Calculated properties

NbO2I (Pnma)
functional: r²SCAN+D4
magnetic moment per atom: 0.00 μB/atom

Hf2FeAl3 (Pmna)
functional: r2SCAN meta-GGA
ΔE_f: -0.48 eV per atom

CuO10V4 (C2, monoclinic)
functional: r2SCAN meta-GGA
remark: the magnetic order is undecided
magnetic moment per atom: 0.07 μB/atom

In6ReO12 (R-3), (21-31) surface
functional: r2SCAN meta-GGA
surface energy γ: 0.92 J m⁻²